We ran r2SCAN molecular dynamics on the recoil ejection of SiH from the surface of H-terminated Si(110) (one H per surface Si atom) (kick 50° from the outward normal at a random open azimuth to the group SiH as a whole, which has 3 Si-Si bonds to the surface and whose Si lies 1.22 Å below the highest atom, 1.25 nm² cell at 0 K, one trajectory after a recoil of 12.64 eV) and found that its maximum atomic displacement in the slab as the SiH clears the surface is 2.03 Å.
When the recoil ejection of CH3 from the surface of α-cristobalite SiO2(101) with 4.9 Si-CH3 per nm² (single trajectory, recoil energy 4.817 eV, whole CH<sub>3</sub> group kicked along the outward surface normal, 1 C–Si bond to the surface, group's C atom 0.70 Å below the topmost atom, 1.63 nm² cell, 0 K) is calculated with r2SCAN molecular dynamics, the maximum atomic displacement in the slab as the CH<sub>3</sub> clears the surface is 0.44 Å.